{"compound": "pseudowollastonite-type SrGeO3", "system": "n-type carriers", "method": "r2SCAN + spin-orbit coupling", "S (600 K, doping 1e+18 cm⁻³) [μV/K]": -481, "S (600 K, doping 1e+19 cm⁻³) [μV/K]": -286, "S (600 K, doping 1e+20 cm⁻³) [μV/K]": -116}
{"compound": "BaAgInF6", "space_group": "P312", "system": "electrons", "method": "r2SCAN + spin-orbit coupling", "S (600 K, doping 1e+18 cm⁻³) [μV/K]": -515, "S (600 K, doping 1e+19 cm⁻³) [μV/K]": -319, "S (600 K, doping 1e+20 cm⁻³) [μV/K]": -140}
{"compound": "monoclinic ZnRb2I4", "space_group": "P21/m, No. 11", "system": "n-type carriers", "method": "HSE06 + spin-orbit coupling", "S (600 K, doping 1e+18 cm⁻³) [μV/K]": -486, "S (600 K, doping 1e+19 cm⁻³) [μV/K]": -294, "S (600 K, doping 1e+20 cm⁻³) [μV/K]": -140, "S (600 K, doping 1e+21 cm⁻³) [μV/K]": -31}
{"compound": "Ge2OF4", "space_group": "Cc", "system": "electrons", "method": "r2SCAN + spin-orbit coupling", "S (600 K, doping 1e+18 cm⁻³) [μV/K]": -668, "S (600 K, doping 1e+19 cm⁻³) [μV/K]": -470, "S (600 K, doping 1e+20 cm⁻³) [μV/K]": -273, "S (600 K, doping 1e+21 cm⁻³) [μV/K]": -93}
{"compound": "alpha-SnSe", "space_group": "Pnma", "system": "electrons", "method": "r2SCAN + spin-orbit coupling", "remark": "The undoped crystal's own electrons and holes change the coefficient by 10 μV/K or more up to 10¹⁸ per cm³ at 900 K, and the second set's often at heavier doping and lower temperature too. Those values hang on the gap, and on giving electrons and holes the same relaxation time. r2SCAN usually makes a gap too narrow. HSE06 gives these bands a gap of 1.01 eV", "S (600 K, doping 1e+18 cm⁻³) [μV/K]": -523, "S (600 K, doping 1e+19 cm⁻³) [μV/K]": -332, "S (600 K, doping 1e+20 cm⁻³) [μV/K]": -186, "S (600 K, doping 1e+21 cm⁻³) [μV/K]": -71}
{"compound": "BiScTeO6", "space_group": "P-31c", "system": "electrons", "method": "HSE06 + spin-orbit coupling", "S (600 K, doping 1e+18 cm⁻³) [μV/K]": -565, "S (600 K, doping 1e+19 cm⁻³) [μV/K]": -371, "S (600 K, doping 1e+20 cm⁻³) [μV/K]": -209, "S (600 K, doping 1e+21 cm⁻³) [μV/K]": -100}
{"compound": "tetragonal NaRbO", "space_group": "P4/nmm, No. 129", "system": "n-type carriers", "method": "HSE06 + spin-orbit coupling", "S (600 K, doping 1e+18 cm⁻³) [μV/K]": -446, "S (600 K, doping 1e+19 cm⁻³) [μV/K]": -252, "S (600 K, doping 1e+20 cm⁻³) [μV/K]": -93}
{"compound": "zinc-blende GaSb", "system": "p-type conduction", "method": "HSE06 + spin-orbit coupling", "S (600 K, doping 1e+18 cm⁻³) [μV/K]": 479, "S (600 K, doping 1e+19 cm⁻³) [μV/K]": 286, "S (600 K, doping 1e+20 cm⁻³) [μV/K]": 122}